DFT results

tetragonal NaInGa$_4$Se$_8$ (P$\bar{4}$2m, #111), cell parameters taken from CuInGa$_4$Se$_8$
functional: PET-OMAD-S (machine-learned potential)
elastic constant C11: 71.63 GPa
elastic constant C12: 50.26 GPa
elastic constant C13: 29.32 GPa
elastic constant C33: 25.66 GPa
elastic constant C44: -0.55 GPa

tetragonal Na$_2$Zn$_2$BiAs (P$\bar{4}$m2, #115)
functional: DFT-PBEsol
remark: doubtful: the cell is unstable against strain in DFT
elastic constant C11: 58.72 GPa
elastic constant C12: 33.97 GPa
elastic constant C13: 24.64 GPa
elastic constant C33: 71.32 GPa
elastic constant C44: -11.59 GPa

tetragonal La$_4$Sc$_2$O (I4/mmm, #139)
functional: DFT (r2SCAN)
remark: doubtful: the cell is unstable against strain in DFT
elastic constant C11: 65.01 GPa
elastic constant C12: 28.39 GPa
elastic constant C13: 16.46 GPa
elastic constant C33: 48.92 GPa
elastic constant C44: -58.66 GPa

cubic Ba$_4$N$_2$S (Fd$\bar{3}$m, #227)
functional: DFT (r2SCAN)
remark: doubtful: the cell is unstable against strain in DFT
elastic constant C11: 35.45 GPa
elastic constant C12: 43.28 GPa
elastic constant C44: 14.95 GPa

Rb3TaSeTe3 (R3m)
functional: DFT-PBEsol
elastic constant C11: 16.21 GPa
elastic constant C12: 10.10 GPa
elastic constant C13: 9.08 GPa
elastic constant C33: 24.09 GPa
elastic constant C44: 5.33 GPa

trigonal CuAu$_2$In$_2$ (P$\bar{3}$m1, #164)
functional: PET-OMat-S (machine-learned potential)
elastic constant C11: 91.97 GPa
elastic constant C12: 76.37 GPa
elastic constant C13: 50.94 GPa
elastic constant C33: 121.3 GPa
elastic constant C44: 20.09 GPa

rhombohedral NaBrF$_6$ (R$\bar{3}$m, #166)
functional: hybrid DFT (HSE06)
remark: doubtful: the cell is unstable against strain in DFT
elastic constant C11: -11.40 GPa
elastic constant C12: 52.26 GPa
elastic constant C13: 19.75 GPa
elastic constant C33: 40.76 GPa
elastic constant C44: 1.55 GPa

tetragonal ordered Nb$_{0.75}$Ta$_{0.25}$Co (P4/mmm, #123)
functional: MACE-MPA-0 (machine-learned potential)
remark: doubtful: it relaxed to a cell whose proportions differ from the given one's by over 8%
elastic constant C11: 238.9 GPa
elastic constant C12: 290.1 GPa
elastic constant C13: 160.4 GPa
elastic constant C33: 234.6 GPa
elastic constant C44: 35.02 GPa

tetragonal WAu$_4$ (I4/mmm, #139)
functional: SevenNet-l3i5 (machine-learned potential)
remark: doubtful: it relaxed to a cell whose proportions differ from the given one's by over 8%
elastic constant C11: 257.8 GPa
elastic constant C12: 126.3 GPa
elastic constant C13: 117.6 GPa
elastic constant C33: 136.9 GPa
elastic constant C44: -3.02 GPa

hexagonal Zr$_3$Sn (P6$_3$/mmc, #194)
functional: DFT-PBEsol
remark: doubtful: the cell is unstable against strain in DFT
elastic constant C11: 39.79 GPa
elastic constant C12: 215.0 GPa
elastic constant C13: 72.87 GPa
elastic constant C33: 196.6 GPa
elastic constant C44: 33.46 GPa

PdAu3Sb6 (P3m1)
functional: MACE-MPA-0 (machine-learned potential)
elastic constant C11: 88.41 GPa
elastic constant C12: 83.51 GPa
elastic constant C13: 73.18 GPa
elastic constant C33: 80.83 GPa
elastic constant C44: 0.87 GPa

tetragonal Lu$_2$AsBi (P4/nmm, #129)
functional: DFT (r2SCAN)
remark: doubtful: the cell is unstable against strain in DFT
elastic constant C11: -128.9 GPa
elastic constant C12: 239.9 GPa
elastic constant C13: 32.31 GPa
elastic constant C33: 65.18 GPa
elastic constant C44: -1.72 GPa

ScAuSn5 (P4/mmm)
functional: PET-OMAD-S (machine-learned potential)
elastic constant C11: 73.87 GPa
elastic constant C12: 62.29 GPa
elastic constant C13: 52.16 GPa
elastic constant C33: 85.62 GPa
elastic constant C44: -3.76 GPa

RaMoF6 (R-3m)
functional: DFT-PBEsol
remark: doubtful: the cell is unstable against strain in DFT
elastic constant C11: 81.43 GPa
elastic constant C12: 48.39 GPa
elastic constant C13: 31.51 GPa
elastic constant C33: 92.04 GPa
elastic constant C44: 0.92 GPa

Cu2Se (Pn-3m)
functional: SOGGA11
elastic constant C11: 30.97 GPa
elastic constant C12: 34.68 GPa
elastic constant C44: -7.91 GPa

cubic MoGa$_6$ (Fm$\bar{3}$m, #225)
functional: DFT-PBEsol
remark: doubtful: the cell is unstable against strain in DFT
elastic constant C11: 134.9 GPa
elastic constant C12: 76.24 GPa
elastic constant C44: -15.97 GPa

hexagonal LaLi$_3$Al$_2$ (P6/mmm, #191)
functional: PET-MAD-S 1.6 (machine-learned potential)
remark: doubtful: the cell is unstable against strain in DFT
elastic constant C11: 35.01 GPa
elastic constant C12: 70.52 GPa
elastic constant C13: 13.98 GPa
elastic constant C33: 84.40 GPa
elastic constant C44: 27.41 GPa

Ti2ReGa2 (P4/mbm)
functional: PET-OMat-S (machine-learned potential)
elastic constant C11: 105.1 GPa
elastic constant C12: 329.5 GPa
elastic constant C13: 99.14 GPa
elastic constant C33: 230.2 GPa
elastic constant C44: 117.0 GPa

tetragonal Gd$_3$Se$_2$F$_4$ (I4/mmm, #139)
functional: DFT (r2SCAN)
elastic constant C11: 154.5 GPa
elastic constant C12: 66.68 GPa
elastic constant C13: 55.42 GPa
elastic constant C33: 128.0 GPa
elastic constant C44: -14.47 GPa

tetragonal Sn$_3$Sb (I$\bar{4}$2d, #122)
functional: SevenNet-0 (machine-learned potential)
elastic constant C11: 57.95 GPa
elastic constant C12: 35.91 GPa
elastic constant C13: 27.20 GPa
elastic constant C33: 71.32 GPa
elastic constant C44: 2.14 GPa

tetragonal YCrPt$_6$ (P4/mmm, #123)
functional: DFT-PBEsol
elastic constant C11: 295.6 GPa
elastic constant C12: 196.6 GPa
elastic constant C13: 174.9 GPa
elastic constant C33: 311.8 GPa
elastic constant C44: 102.4 GPa
Poisson's ratio (Hill average): 0.333

hexagonal PtIr$_3$Ge$_2$ (P$\bar{6}$m2, #187)
functional: PET-OMat-S (machine-learned potential)
elastic constant C11: 277.6 GPa
elastic constant C12: 327.9 GPa
elastic constant C13: 146.5 GPa
elastic constant C33: 325.4 GPa
elastic constant C44: 61.84 GPa

tetragonal RuCu$_3$Al (I4mm, #107)
functional: DFT-PBEsol
remark: doubtful: the cell is unstable against strain in DFT
elastic constant C11: 175.5 GPa
elastic constant C12: 193.7 GPa
elastic constant C13: 168.0 GPa
elastic constant C33: 214.1 GPa
elastic constant C44: 135.3 GPa

Ru3Mo4 (I4/mmm), on the lattice of W3Mo4
functional: MACE-MPA-0 (machine-learned potential)
elastic constant C11: 130.6 GPa
elastic constant C12: 173.2 GPa
elastic constant C13: 148.9 GPa
elastic constant C33: 163.4 GPa
elastic constant C44: -48.02 GPa